Simulation summary

formula & system & functional & remark & mean nearest-neighbor distance of Cl [Å] & shortest nearest-neighbor distance of Cl [Å] & longest nearest-neighbor distance of Cl [Å] & displacement of Cl from the lattice site [Å] & mean nearest-neighbor distance of the replaced atom in the undoped host [Å] & mean linear lattice strain if the cell were freed [%] \\
\hline
Cl-substituted InAs (F-43m, As-site dopant fraction 6.25%, dopant concentration 1.1×10²¹ cm⁻³) & periodic array of neutral dopants, at the undoped r2SCAN+rVV10 lattice, site symmetry mm2 & r2SCAN meta-GGA & not checked against measurements; the host is distorted throughout the cell & 2.889 & 2.588 & 3.191 & 1.11 & 2.634 & -0.083 \\